Calculated properties

Compound; Space group; Method; Lowest optical phonon frequency at Γ (imaginary shown as negative) [1/cm]
BaPd2As2; No. 123; DFT (r2SCAN); 74.57
RbKLa2S4; No. 12; PET-OMat-S (machine-learned potential); 65.37